Calculated properties

PdInSn$_2$ [P$\bar{3}$m1, #164]
functional: DFT-PBEsol
length of lattice vector a: 4.475 Å
c-axis lattice parameter: 5.422 Å
D$_{calc}$: 8.100 g/cm^3
mean nearest-neighbour distance: 2.745 Å
min. Pd–1NN distance: 2.711 Å
longest center-to-vertex distance in the Pd coordination polyhedron: 2.779 Å